First-principles data

Within rev-vdW-DF2, surface-bound N(CH3)3 on the (110) facet of molybdenum (1.12 nm² cell) is found to have an average adsorption energy per adsorbate at a coverage of 0.9 nm⁻² (negative if bound) of -1.18 eV, an average adsorption energy per adsorbate at a coverage of 1.8 nm⁻² (negative if bound) of -1.09 eV, an average adsorption energy per adsorbate at a coverage of 2.7 nm⁻² (negative if bound) of -0.95 eV and an average adsorption energy per adsorbate at a coverage of 3.6 nm⁻² (negative if bound) of -0.77 eV.
a polar o-phase (Pca21) ZrO2 (101) film with 8 layers of metal ions and vacuum on both sides (polar axis c, 1×2 cell, with 1 × (OH⁻ added on the positive face and H⁺ added on the negative face) per 74 Å² cell) was studied in r2SCAN+rVV10 (remark: not checked against measurements), where its mean metal–ligand bond distance ⟨d⟩ in metal layer 1 numbered from the positive polar face equals 2.079 Å, its mean metal–ligand bond distance ⟨d⟩ in metal layer 2 numbered from the positive polar face equals 2.141 Å, its mean metal–ligand bond distance ⟨d⟩ in metal layer 3 numbered from the positive polar face equals 2.146 Å, its mean metal–ligand bond distance ⟨d⟩ in metal layer 4 numbered from the positive polar face equals 2.144 Å, its mean metal–ligand bond distance ⟨d⟩ in metal layer 5 numbered from the positive polar face equals 2.144 Å and its mean metal–ligand bond distance ⟨d⟩ in metal layer 6 numbered from the positive polar face equals 2.147 Å.
An O atom (of a hydroxyl; neighbours Zn at 1.98 Å (which has 3 O), Zn at 2.06 Å (5 O), In at 2.27 Å (7 O); H at 0.972 Å; 0.97 Å from the defect) at interstitial H (charge -1; as a hydroxyl; nearest metals Zn at 2.4 Å, Zn at 2.5 Å, Zn at 2.5 Å, Zn at 2.5 Å and Zn at 2.6 Å) in amorphous oxide of In and Zn in the atomic ratio 1:5 was studied in HSE06 ΔSCF on r2SCAN geometries (remark: a learned potential made the glass; it may ionize in a larger cell; metals trap two of the electrons, and in HSE06 such forms are almost never as stable as charge +1; without the cell's charged background, about 0.2 eV higher per unit of positive charge), where its ΔEB(O 1s) with respect to the pristine-film O average equals 1.28 eV.
Within PBE0-D3(BJ)/SMD//B3LYP-D4, Ga-N bond breaking by OH⁻(aq) in GaN modeled as a Ga(OH)2(H2O)-NH2 cluster (3 further explicit waters, etchant at 1 mol/L, hydrolysis) (remark: this method missed its lab check; includes the metal's uptake of water; the metal may hold too few waters) is found to have a ΔG of the reactant complex vs. separated reactants (25 °C) of 3.4 kJ/mol, a G(TS) − ΣG(isolated reactants) for Ga–N bond cleavage at 25 °C of 5.8 kJ/mol and a relative free energy of the product complex (PC) at 25 °C, with the sum of the isolated reactants set to zero of -8.1 kJ/mol.
Within r2SCAN+rVV10//rev-vdW-DF2, the elementary step CH3N(CH2)NH2* + * → CH3N(CH)NH2* + H* on Rh(111) (remark: the same calculation in rev-vdW-DF2 missed its lab check; the slab's lower magnetic state isn't used) is found to have an energy barrier for the surface reaction from the adsorbed initial state of 0.60 eV.
The band of the antisymmetric stretch of H bonded to two Si (one mode per cell) at the reacting site after the step SiH2Cl* → SiH* + HCl(g) (at two bonded surface atoms (Ge-SiH2Cl and Ge-H)) on Si(110) covered with hydrogen except at the reacting site (1.3 nm² cell) was studied in GGA-PBEsol (remark: not checked against measurements; the product may have lower forms; rough, from few k-points), where its IR intensity per cell summed over both in-plane directions equals 2200 km/mol.
gaseous RhCp(PF3) (name: (cyclopentadienyl)(trifluorophosphine)rhodium) was studied in ωB97M-V//ωB97X-D3(BJ) (remark: not checked against measurements), where its anion vertical electron detachment energy (VEDE) equals 2.27 eV.
the oxidative addition MoCl4(g) + CH3OH(g) → MoH(CH3O)Cl4(g) was studied in r2SCAN-D4//ωB97X-D3(BJ) (remark: the same calculation in ωB97M-V missed its lab check on transition metals' reaction enthalpies), where its ΔH_rxn at 298 K equals 57.9 kJ/mol.
YRuB2 (yttrium ruthenium boride) (Pnma) (r2SCAN structure, axes b < a < c) was studied in LAK, where its ρ₀λ product along a (constant mean free path approximation) equals 22.6 ×10⁻¹⁶ Ω m², its ρ₀λ product along b (constant mean free path approximation) equals 19.3 ×10⁻¹⁶ Ω m², its product of bulk resistivity and electron mean free path for current along c, with constant mean free path equals 24.2 ×10⁻¹⁶ Ω m² and its ρλ product (constant mean free path, from the direction-averaged conductivity) equals 21.8 ×10⁻¹⁶ Ω m².
Within scalar-relativistic r2SCAN, the N–Sr pair (neutral atoms, isolated) (lowest electronic state found, the interaction energy over the bare nuclei's repulsion) (remark: not checked against measurements) is found to have a screening function at an interatomic distance of 0.45 Å of 0.0917, a screening function at an interatomic distance of 0.5 Å of 0.0758, a screening function at an interatomic distance of 0.6 Å of 0.0532, a screening function at an interatomic distance of 0.7 Å of 0.0372, a screening function at an interatomic distance of 0.8 Å of 0.0252 and a screening function at an interatomic distance of 0.9 Å of 0.0167.
Within scalar-relativistic LDA, the Ar–Cu pair (neutral atoms, isolated) (lowest electronic state found, classical scattering by the repulsive part of the potential, by centre-of-mass energy) (remark: not checked against measurements) is found to have a MTCS at 100 eV of 3.11 Å², a MTCS at 300 eV of 1.84 Å², a MTCS at 1000 eV of 0.984 Å² and a MTCS at 3000 eV of 0.474 Å².
Within HSE06 on r2SCAN geometries, an O atom (bonded to 3 In and 1 Zn; 3.34 Å from the defect) at interstitial H (charge +1; as a hydroxyl; nearest metals Zn at 2.4 Å, In at 2.7 Å, In at 2.7 Å, Zn at 2.8 Å and In at 2.9 Å) in amorphous In-Zn oxide (In:Zn = 2:1) (remark: such values missed their lab check; a learned potential made the glass; includes a lasting rearrangement of the glass) is found to have a ¹⁷O NMR quadrupolar coupling parameter C_Q of 3.91 MHz.
An O atom (bonded to 3 In and 1 Ga at 1.92 to 2.25 Å) in amorphous oxide of In and Ga in the atomic ratio 2:1 (defect-free, quenched sample 2) was studied in HSE06 on r2SCAN geometries (remark: such values missed their lab check; a learned potential made the glass), where its ¹⁷O NMR quadrupolar coupling parameter C_Q equals -3.10 MHz.
Within r²SCAN, an In atom (bonded to 5 O at 2.02 to 2.26 Å) in a-InGaZnO4 at a low density of 5.24 g/cm³ (defect-free, quenched sample 6) (remark: such values missed their lab check, which had only other elements; a learned potential made the glass) is found to have a ¹¹⁵In NQCC (C_Q) of -350 MHz and a quadrupolar asymmetry parameter ηQ of 0.44.
Within PBE0-D3(BJ)//ωB97X-D3(BJ), the gas-phase dissociative electron attachment e⁻ + AlMe3 → AlMe2 + CH3⁻ (remark: not checked against measurements) is found to have a thermodynamic threshold (T = 0 K) of 3.45 eV.
Within r2SCAN-D4//PBE0-D3(BJ), the gas-phase reaction Zr(SMe)4 → Zr(SMe)3 + SMe (remark: not checked against measurements) is found to have a bond dissociation enthalpy, ΔH_298 of 347.8 kJ/mol.